First-principles data

intermediate of the gas-phase ligand exchange Nb(N(CH3)2)5 + Al(CH3)3 → Nb(N(CH3)2)4(CH3) + Al(N(CH3)2)(CH3)2, S = 0, old bonds retained and new bonds formed, not on the reaction path | ωB97X-D3(BJ) | Nb-N distance (bond that the reaction breaks): 2.32 Å | Nb-N Mayer bond order (bond that the reaction breaks): 0.43 | Al-C distance (bond that the reaction breaks): 2.06 Å | Al-C Mayer bond order (bond that the reaction breaks): 0.71 | Nb-C distance (bond that the reaction forms): 2.64 Å | Nb-C Mayer bond order (bond that the reaction forms): 0.48